Simulation summary

RbKPdBr3Cl (Pm)
functional: DFT-PBEsol
electron effective mass m*: 0.83 mₑ